First-principles data

When a neutral Hg vacancy (site 4 of 4) in Hg2ZnTe3 (space group P1) (24-atom cell) is calculated with r2SCAN, the mean outward shift of the defect site's first shell of neighbours is -0.249 Å and the largest shift of a host atom is 0.285 Å.

When V_In^{×} in In2GaAlO6 (space group P-6m2, no. 187) (simulation box of 30 atoms) is calculated with r2SCAN, the mean outward shift of the defect site's first shell of neighbours is 0.236 Å and the largest shift of a host atom is 0.249 Å.